Simulation summary

r2SCAN+rVV10 predicts that the sodium actinium bismuth sulfide Na₃Ac₂BiS₆ (C2/m) has a mean Bader atomic volume of sodium of 9.7 Å^3, a mean Bader atomic volume of bismuth of 22.2 Å^3, a mean Bader atomic volume of actinium of 24.5 Å^3 and a mean Bader atomic volume of sulfur of 34.8 Å^3.

r2SCAN+U shifted to the HSE06 gap predicts that the indium vanadium fluoride InVF₄ (C2/c) has a calculated absorption onset relative to the band gap of 0.04 eV, an optical absorption edge at 10 μm⁻¹ (direct transitions only) of 4.20 eV, a direct absorption coefficient at 589 nm of 0.00 per μm and an ideal solar cell efficiency for a 0.5 μm thick absorber with direct absorption only of 13.7 %.

r2SCAN+U predicts that Tl2Mn(H2P2O7)2·2H2O (P-1) has a shear modulus of 10.8 GPa, a modulus of elasticity in tension of 27.9 GPa, a Poisson ratio of 0.30, a density of 3.72 g/cm³, a bulk modulus B of 21.6 GPa and a universal elastic anisotropy index of 2.3.

r2SCAN+rVV10 shifted to the HSE06 gap gives the bismuth tin selenide Bi₂SnSe₄ (Cmcm) a static refractive index n(0) of 4.32, a clamped-ion dielectric permittivity ε(∞) of 18.6, a real refractive index (589 nm) of 5.70, a birefringence Δn at long wavelengths of 0.744, a refractive-index anisotropy at 589 nm of 1.285 and an optical absorption edge at 1 μm⁻¹ (direct transitions only) of 1.42 eV.

DFT-r2SCAN predicts that the cesium silver lanthanum fluoride Cs₃Ag₂LaF₉ (P3̄m1) has a free-carrier plasma frequency of 0.55 eV, a √⟨v_F²⟩ of 1.04 ×10⁵ m/s, a figure of merit ρ0λ of 192 ×10⁻¹⁶ Ω m², a lowest Drude plasma frequency of 0.38 eV, a max. plasma freq. of 0.62 eV and a ρλ product along the best axis of 163 ×10⁻¹⁶ Ω m².

r2SCAN+rVV10 gives SrVP (P4/nmm) a V NQCC (absolute value) of 0.815 MHz, a highest V NQR frequency of 0.175 MHz, a zz component of the P electric-field-gradient tensor in its principal axis system of -0.16 ×10²¹ V/m² and an EFG asymmetry parameter η at the P site of 0.00.

DFT-HSE06 predicts that CsBaCO₃F (P6̄m2) has a calculated minimum vertical gap between the valence and conduction bands of 5.90 eV and a calculated SOC-corrected band gap of 5.90 eV.

DFT-r2SCAN predicts that the calcium copper silicide CaCuSi₃ (I4mm) has a zz component of the Ca electric-field-gradient tensor in its principal axis system of 0.69 ×10²¹ V/m², an EFG asymmetry parameter η at the Ca site of 0.00, a Ca NQCC (absolute value) of 0.685 MHz, a highest Ca NQR frequency of 0.147 MHz, a zz component of the Cu electric-field-gradient tensor in its principal axis system of -1.93 ×10²¹ V/m² and an EFG asymmetry parameter η at the Cu site of 0.00.

DFT-r2SCAN predicts that Er5S7 (C2/m) (remark: metallic, and in good metals electrons carry most of the heat) has a Pugh ratio (K/G) of 1.96, a compressional wave velocity of 4.69 km s⁻¹, a vt of 2.58 km s⁻¹, a mean sound speed of 2.88 km s⁻¹, a Debye temp. of 306 K and a minimum lattice thermal conductivity κ_min of 0.70 W/mK.

r2SCAN+U+rVV10 predicts that LiWBr6 (C2/m) has a formation energy per atom of -0.8 eV per atom.

DFT-r2SCAN predicts that IrRh₂Fe₂Y₂B₄ (Fmmm) has a calculated SOC-corrected band gap of 0.00 eV.

DFT-r2SCAN gives intermetallic Y₂ZrAg (P4/mmm) a closest Y–Ag contact distance of 3.15 Å and a closest Y–Zr contact distance of 3.36 Å.